Calculated properties

Crystal  System  Theory  Remark  Result
short-circuited Pt(001)/KNbO₃(001)/Pt(001) capacitor with a tetragonal P4mm film  17 cation planes thick, ending in KO, fcc Pt strained to fit the film, abrupt single-domain model, at the interface that the polarization points toward  r²SCAN+rVV10  not checked against measurements  O(film)–Pt(electrode) contacts per unit interface area 6.3 per nm²; shortest distance from a film oxygen atom to an electrode platinum atom 2.16 Å; average O–Pt contact length (O in the film, Pt in the electrode) 2.16 Å; K(film)–Pt(electrode) contacts per unit interface area 31.7 per nm²; shortest distance from a film potassium atom to an electrode platinum atom 2.79 Å; average K–Pt contact length (K in the film, Pt in the electrode) 3.49 Å
short-circuited Pt(001)/BaTiO₃(001)/Pt(001) capacitor with a tetragonal P4mm film  17 cation planes thick, ending in TiO2, at -3% biaxial strain, fcc Pt strained to fit the film, abrupt single-domain model, at the interface that the polarization points away from  r²SCAN+rVV10  not checked against measurements  O(film)–Pt(electrode) contacts per unit interface area 13.5 per nm²; shortest distance from a film oxygen atom to an electrode platinum atom 2.13 Å; average O–Pt contact length (O in the film, Pt in the electrode) 2.13 Å; Ti(film)–Pt(electrode) contacts per unit interface area 27.0 per nm²; shortest distance from a film titanium atom to an electrode platinum atom 2.96 Å; average Ti–Pt contact length (Ti in the film, Pt in the electrode) 2.96 Å